At the r2SCAN+U level, W2Fe3Sr5O15 (I4/m, tetragonal) shows an average Bader charge of Sr of 1.64 e, an average Bader charge of Fe of 1.81 e, an average Bader charge of W of 3.15 e and an average Bader charge of O of -1.33 e.